Calculated properties

BaSrZrTiO₆ [Pmmm]
functional: PBE
remark: doubtful: it includes the strain energy of another functional's geometry
alloy formation enthalpy from the P4/mmm parent compounds Ba₂ZrTiO₆ and Sr₂ZrTiO₆: 2.507 meV atom⁻¹